Calculated properties

crystal & space group & case & theory & remark & m$_e$* [m₀] \\
\hline
BaAl$_2$ZrO$_6$ & #121 & - & DFT (LDA) & - & 2.04 \\
SnSi$_3$C$_4$ & #215 & (111) in-plane biaxial strain of -1% & DFT-PBEsol & - & 0.59 \\
Pb2AlTaO6 & Fm-3m & - & PW91 & - & 0.27 \\
Mg2ZnO3 & P-3m1 & +1% biaxial strain in the (11-20) plane, other dimensions held & DFT-PBEsol & - & 0.30 \\
Sn4S5Se3 & Cm & +1.5% uniaxial strain along [010] & PBE+D3(BJ) & - & 0.34 \\
ZrHfMgSrO6 & Pmm2, #25 & - & DFT-PBE & - & 0.46 \\
GaNbC$_2$ & #186 & - & DFT-PBEsol & doubtful: the gap is so narrow that the bands may be inverted & 0.34 \\
BaSrHf2O6 & P4/mmm & - & DFT (LDA) & - & 0.45 \\
ZnSn$_2$GeO$_4$ & #8 & - & SCAN & - & 1.47 \\
Sc$_3$In$_2$N$_5$ & #166 & at 2 GPa & DFT-PBEsol & - & 0.59 \\
Sc$_2$In$_2$YN$_5$ & #44 & - & DFT (LDA) & - & 0.26 \\
GaB$_4$P$_5$ & #8 & shear strain of +3.6% between the [001] and [010] directions & GFN1-xTB (tight binding) & - & 0.43 \\
Ga$_4$SeS$_3$ & - & ultrathin sheet, uniaxial strain ε$_{yy}$ = +0.8%, y in-plane and ⊥ shortest lattice vector & DFT (LDA) & - & 0.19 \\
RbBr & #225 & fixed KBr cell & PBE+D3(BJ)+SOC & - & 0.36 \\
LaYTa$_2$O$_8$ & #3 & (001) in-plane biaxial strain of +0.8% & DFT-PBE & doubtful: the k-points may have missed a band edge, or a crossing of bands & 1.74 \\
ZrHfS3Se & P3m1 & - & PBE+D3(BJ) & - & 0.59 \\